Calculated properties

gas-phase reaction Fe(nacnac)2 → Fe(nacnac) + nacnac, nacnac: N,N'-dimethyl-2,4-pentanediiminato by ωB97M(2)//PBE0-D3(BJ) (remark: not checked against measurements; a ground state's spin is unsure) => BDE at 298 K 436.9 kJ mol⁻¹
gas-phase reaction BMe3(AsH3) → BMe3 + AsH3 by CCSD(T)//PBE0-D3(BJ) (remark: a ligand is only loosely held) => BDE at 298 K 4.6 kJ mol⁻¹
the gas-phase reaction SnMe3(SiMe3) → SnMe3 + SiMe3 by r²SCAN-D4//PBE0-D3(BJ) => BDE at 298 K 260.2 kJ mol⁻¹
gas-phase reaction HfCl3(OtBu) → HfCl3 + OtBu by CCSD(T)//PBE0-D3(BJ) (remark: not checked against measurements) => BDE at 298 K 542.6 kJ mol⁻¹
gas-phase reaction InMe3(thf) → InMe3 + THF, thf: tetrahydrofuran by CCSD(T)//PBE0-D3(BJ) => BDE at 298 K 60.0 kJ mol⁻¹
the gas-phase reaction TiCl3(OiPr) → TiCl2(OiPr) + Cl by PBE0-D3(BJ) => BDE at 298 K 386.8 kJ mol⁻¹, reaction entropy at 298 K and 1 bar 146 J/(mol K)
gas-phase reaction SiH4 → SiH3 + H by r²SCAN-D4//PBE0-D3(BJ) => BDE at 298 K 366.0 kJ mol⁻¹
gas-phase reaction InMe3(NCMe) → InMe3 + MeCN, NCMe: acetonitrile by ωB97M-V//PBE0-D3(BJ) (remark: this method missed its lab check) => BDE at 298 K 41.9 kJ mol⁻¹, G(products) − G(reactants) at 298 K and 1 bar 4 kJ mol⁻¹, G(products) − G(reactants) at 500 K and 1 bar -25 kJ mol⁻¹, G(products) − G(reactants) at 700 K and 1 bar -54 kJ mol⁻¹
gas-phase reaction Mo(CO)5(PF3) → Mo(CO)4(PF3) + CO by r²SCAN-D4//PBE0-D3(BJ) (remark: this method missed its lab check) => BDE at 298 K 174.7 kJ mol⁻¹
gas-phase reaction SbH → Sb + H by ωB97M(2)//PBE0-D3(BJ) => BDE at 298 K 242.9 kJ mol⁻¹
gas-phase reaction ZnMe(OH) → Zn(OH) + Me by r²SCAN-D4//PBE0-D3(BJ) (remark: the same calculation in ωB97M-V missed its lab check) => BDE at 298 K 297.4 kJ mol⁻¹
gas-phase reaction FeCl2 → FeCl + Cl by ωB97M-V//PBE0-D3(BJ) (remark: unsure, as CCSD(T) disagrees; spin-contaminated; a ground state's spin is unsure) => BDE at 298 K 454.5 kJ mol⁻¹, G(products) − G(reactants) at 298 K and 1 bar 418 kJ mol⁻¹, G(products) − G(reactants) at 500 K and 1 bar 391 kJ mol⁻¹, G(products) − G(reactants) at 700 K and 1 bar 365 kJ mol⁻¹
gas-phase reaction Bi(NMe2)3 → Bi(NMe2)2 + NMe2 by ωB97M-V//PBE0-D3(BJ) (remark: not checked against measurements) => BDE at 298 K 186.3 kJ mol⁻¹, G(products) − G(reactants) at 298 K and 1 bar 126 kJ mol⁻¹, G(products) − G(reactants) at 500 K and 1 bar 85 kJ mol⁻¹, G(products) − G(reactants) at 700 K and 1 bar 45 kJ mol⁻¹
the gas-phase reaction SiCpF3 → SiF3 + Cp by ωB97M(2)//PBE0-D3(BJ) (remark: not checked against measurements) => BDE at 298 K 347.4 kJ mol⁻¹
the gas-phase reaction ReMe(CO)5 → Re(CO)5 + Me by PBE0-D3(BJ) => BDE at 298 K 220.9 kJ mol⁻¹, reaction entropy at 298 K and 1 bar 155 J/(mol K)
gas-phase reaction BHF2 → BHF + F by ωB97M(2)//PBE0-D3(BJ) (remark: not checked against measurements) => BDE at 298 K 718.3 kJ mol⁻¹
the gas-phase reaction GaCl(NH2)2 → GaCl(NH2) + NH2 by ωB97M(2)//PBE0-D3(BJ) (remark: not checked against measurements) => BDE at 298 K 375.1 kJ mol⁻¹
gas-phase reaction Sn(tfac)2 → Sn(tfac) + tfac, tfac: trifluoroacetylacetonato by PBE0-D3(BJ) (remark: not checked against measurements) => BDE at 298 K 355.7 kJ mol⁻¹, reaction entropy at 298 K and 1 bar 227 J/(mol K)
gas-phase reaction InMe(OMe)2 → In(OMe)2 + Me by r²SCAN-D4//PBE0-D3(BJ) (remark: not checked against measurements) => BDE at 298 K 222.3 kJ mol⁻¹
the gas-phase reaction MnCp(C2H4)(CO)2 → MnCp(C2H4)(CO) + CO by PBE0-D3(BJ) (remark: this method missed its lab check) => BDE at 298 K 143.7 kJ mol⁻¹, reaction entropy at 298 K and 1 bar 181 J/(mol K)
gas-phase reaction BiBr2 → BiBr + Br by PBE0-D3(BJ) (remark: not checked against measurements; spin-orbit coupling is treated only roughly) => BDE at 298 K 216.6 kJ mol⁻¹, reaction entropy at 298 K and 1 bar 102 J/(mol K)
gas-phase reaction Ge(triaz)2 → Ge(triaz) + triaz, triaz: 1,3-diisopropyltriazenido by ωB97M(2)//PBE0-D3(BJ) (remark: not checked against measurements) => BDE at 298 K 293.8 kJ mol⁻¹
gas-phase reaction ScCp2(iBu) → ScCp2 + iBu by CCSD(T)//PBE0-D3(BJ) (remark: not checked against measurements) => BDE at 298 K 268.3 kJ mol⁻¹
the gas-phase reaction Zn(allyl)Me → ZnMe + allyl by ωB97M-V//PBE0-D3(BJ) (remark: not checked against measurements) => BDE at 298 K 239.3 kJ mol⁻¹, G(products) − G(reactants) at 298 K and 1 bar 198 kJ mol⁻¹, G(products) − G(reactants) at 500 K and 1 bar 167 kJ mol⁻¹, G(products) − G(reactants) at 700 K and 1 bar 137 kJ mol⁻¹